{"formula": "reaction Al(CH₃)₃I* + ZrI₃* → Al(CH₃)₂I* + Zr(CH₃)I₃* on Al-terminated D023-ZrAl₃(110)", "xc": "RPBE//rev-vdW-DF2", "remark": "an adsorbate has partly split; the saddle is only one stage's, and another may be higher; the barrier may be too low, as DFT didn't follow the whole path; DFT didn't follow the whole path", "ΔE‡ from the separately adsorbed reactants [eV]": 0.72}
{"formula": "gas-phase dissociative electron attachment e⁻ + V(NtBu)H3 → V(NtBu)H2⁻ + H", "xc": "B2GP-PLYP-D3(BJ)//ωB97X-D3(BJ)", "remark": "not checked against measurements", "thermodynamic energy threshold E_thr at 0 K [eV]": 1.47}
{"formula": "gas-phase dissociative ionization e⁻ + Ta(NtBu)(NMe2) → Ta(NtBu) + NMe2⁺ (rearranged) + 2 e⁻", "xc": "B2GP-PLYP-D3(BJ)//ωB97X-D3(BJ)", "remark": "not checked against measurements", "thermodynamic energy threshold E_thr at 0 K [eV]": 9.59}
{"formula": "amorphous ternary oxide containing indium and gallium in a mole ratio of 2 to 1", "case": "O atom (bonded to 4 In; 2.22 Å from the defect) at an O vacancy (charge +2; the missing O was bonded to 2 In and 1 Ga; nearest metals Ga at 2.6 Å, In at 2.6 Å, In at 2.8 Å, In at 3.2 Å and In at 3.4 Å)", "xc": "r2SCAN", "remark": "not checked against measurements; a learned potential made the glass; includes a lasting rearrangement of the glass; without the cell's charged background, about 0.2 eV higher per unit of positive charge; with the core hole its sign may differ", "O 1s binding energy shift without final-state effects, relative to the O average in the defect-free film [eV]": 0.52, "defect-induced initial-state shift in the O 1s binding energy of the same atom [eV]": 0.31}